DFT results

TM predicts that Se on the Sb site (site 1 of 2) in triclinic In2AsSb (P1, triclinic) (substitution level 1/8) (remark: doubtful: it includes the strain energy of another functional's geometry) has an energy of substitution of -0.41 eV.
DFT-LDA gives Sb on the Hg site in trigonal HgCdTe2 (P3m1, trigonal) (substitution level 1/9) (remark: doubtful) an energy of substitution of 1.60 eV.
r²SCAN-L gives Cu substituting for Ni in Ru3IrNiAl5 (P4mm) (1 in 4) (remark: doubtful: it includes the strain energy of another functional's geometry) an energy of substitution of 0.59 eV.
BEEF-vdW predicts that Au on the Rh site (site 1 of 2) in cubic Al16Rh7Ti6 (Fm-3m, cubic) (substitution level 1/7) has an energy of substitution of 1.24 eV.
BEEF-vdW predicts that Ge on the In site (site 1 of 4) in monoclinic Ga2In2P3As (Pm, monoclinic) (substitution level 1/8) (remark: doubtful: it includes the strain energy of another functional's geometry) has an energy of substitution of 1.00 eV.
WC gives Al on the Zn site (next to 3 S and 1 Te) in rhombohedral Zn3S2Te (R3m, rhombohedral) (substitution level 1/12) (remark: doubtful: it includes the strain energy of another functional's geometry) an energy of substitution of 0.83 eV.
MACE-MPA-0 (machine-learned potential) predicts that Zn on the Co site in tetragonal Co2VNb (P4/mmm, tetragonal) (substitution level 1/16) has an energy of substitution of 0.48 eV.
HSE06 hybrid DFT gives Pt substituting for Si (10-fold site) in Ta5Si3 (Fmmm) (1 in 12) (remark: doubtful: it includes the strain energy of another functional's geometry) an energy of substitution of 0.09 eV.
GGA-PBEsol gives Cd on the Ga site in tetragonal AlGa2 (P4/mmm, tetragonal) (substitution level 1/36) an energy of substitution of 0.22 eV.
DFT-LDA gives N on the Se site (next to 1 Sb and 2 Y) in monoclinic YK2SbSe4 (P2/m, monoclinic) (substitution level 1/16) (remark: doubtful: it includes the strain energy of another functional's geometry) an energy of substitution of 2.52 eV.
AM05 predicts that Pt substituting for Pd in TiPdSi (Pnma) (1 in 8) (remark: doubtful: it includes the strain energy of another functional's geometry) has an energy of substitution of -0.51 eV.
GGA-PBEsol gives Zn substituting for Co (3-fold site) in Mn2Co21B6 (Fm-3m) (1 in 21) an energy of substitution of 0.55 eV.
GGA-PBEsol predicts that Cd on the Ga site in orthorhombic GaAu2Sr5 (Fmmm, orthorhombic) (substitution level 1/4) has an energy of substitution of 0.03 eV.
AM05 gives Mg on the Zr site in AlB2-type ZrB2 (P6/mmm, hexagonal) (substitution level 1/8) (remark: doubtful: it includes the strain energy of another functional's geometry) an energy of substitution of 3.40 eV.
r2SCAN meta-GGA gives As on the Te site (site 3 of 5) in monoclinic Ge7S2Te5 (Cm, monoclinic) (substitution level 1/15) an energy of substitution of 0.56 eV.
HSE06 hybrid DFT predicts that Ru on the Ca site in scheelite WCaO4 (substitution level 1/8) has an energy of substitution of 7.65 eV.
GGA-PBEsol gives Zr substituting for Hf in HfTa2N (P4/nmm) (1 in 8) an energy of substitution of -0.16 eV.
GGA-PBEsol predicts that Ni substituting for Au in Mg3Au (P31m) (1 in 18) has an energy of substitution of 1.38 eV.
PET-MAD-S 1.6 (machine-learned potential) predicts that Sn on the Sb site in rhombohedral Al2In2P3Sb (R3m, rhombohedral) (substitution level 1/4) has an energy of substitution of 0.73 eV.
r2SCAN meta-GGA predicts that Ga on the Zn site in tetragonal ZnSr4 (I4/mmm, tetragonal) (substitution level 1/5) has an energy of substitution of -0.58 eV.
GGA-PBEsol predicts that Bi substituting for Sn in La6Sn2NO (Fm-3m) (1 in 8) has an energy of substitution of 0.04 eV.
MS1 gives Hf on the Ca site (site 2 of 3) in orthorhombic Ca5Sr3 (Cmmm, orthorhombic) (substitution level 1/20) (remark: doubtful: it includes the strain energy of another functional's geometry) an energy of substitution of 2.75 eV.
HSE06 hybrid DFT predicts that Hg on the Ga site in tetragonal GaHf2As3 (P-4m2, tetragonal) (substitution level 1/8) (remark: doubtful: it includes the strain energy of another functional's geometry) has an energy of substitution of 1.20 eV.
HSE06 hybrid DFT gives Ni substituting for Pt in PtN2O2 (R-3m) (1 in 7) (remark: doubtful: it includes the strain energy of another functional's geometry) an energy of substitution of -0.16 eV.